| crystal | case | theory | interatomic distance of the newly created Cl-Zr bond in the reaction product [Å] | interatomic distance of the newly created Si-O bond in the reaction product [Å] |
|---|---|---|---|---|
| bare monoclinic ZrO2(-111) | reaction SiCl3* → SiCl2* + Cl* (further dissociation; following Si2Cl6 → SiCl3* + SiCl3*; the grafted Si is bonded to one O of the surface; SiCl3 = trichlorosilyl), 1.33 nm² cell | r2SCAN+rVV10 | 2.81 | 1.62 |